DFT results

Crystal, Space group, Method, Remark, Result
Ag₂O(100) (Pn3̄m) with an AlN(101̄0) (P6₃mc) overlayer, -, r²SCAN+rVV10, -, minimum interfacial distance 1.80 Å; potential step due to the interface dipole 1.07 eV
SrTiO₃(100) (Pm3̄m) on a LaN(100) (Fm3̄m) substrate, -, r²SCAN+rVV10 with HSE06 band edges, -, VBO (SrTiO₃ − LaN) -1.35 eV; CBO (SrTiO₃ − LaN) 1.35 eV
4H-SiC–a-PO₂.₁₄N₀.₂₄ interface, -, r²SCAN with hybrid band edges, a learned potential made the glass, hole barrier height 1.253 eV
GaAs/In₀.₅Ga₀.₅As₀.₁₂₅P₀.₈₇₅ interface grown on GaAs(001), -, HSE06 + SOC, -, CBO (In₀.₅Ga₀.₅As₀.₁₂₅P₀.₈₇₅ − GaAs) 0.118 eV; VBO (GaAs − In₀.₅Ga₀.₅As₀.₁₂₅P₀.₈₇₅) 0.361 eV; theoretical energy gap of GaAs 1.304 eV; theoretical energy gap of In₀.₅Ga₀.₅As₀.₁₂₅P₀.₈₇₅ 1.783 eV
Ti₂In₅/Si(111) contact, -, r²SCAN, -, interface energy 0.86 J/m^2
LaInO₃ (lanthanum indate), "Pnma, orthorhombic", r²SCAN+rVV10, -, theoretical E_g (with SOC) 3.52 eV
Si₃N₄(101̄0) (P31c) with a Li(110) (Im3̄m) overlayer, -, r²SCAN+rVV10, -, minimum interfacial distance 1.94 Å; potential step due to the interface dipole 0.00 eV
Ti₅Sn₃/AlGaN₂(0001̄) contact, -, r²SCAN with HSE06 band edges, this method failed its lab check, electron Schottky barrier 1.67 eV; hole Schottky barrier 2.52 eV
LaScO3/PbZr0.5Sn0.5O3 on BaSnO3(001), -, a dielectric-dependent hybrid + SOC, this method failed a lab check: barrier for electrons, CBO (PbZr₀.₅Sn₀.₅O₃ − LaScO₃) -2.071 eV
Nb/AlGaN₂(101̄0) contact, -, r²SCAN, -, interface energy 0.43 J/m^2
R-3m Ti5Al2C3(0001) on P63mc PbI2(0001) [4H polytype], -, r²SCAN+rVV10, this method failed a lab check: work of separation, work of separation 1.28 J/m^2
1L-MoS₂–a-Zr₀.₉Si₀.₁O₂ interface, -, r²SCAN, a learned potential made the glass; this method failed its lab check, insulator density 4.915 g/cm3; ion-clamped dielectric constant of the insulator 4.237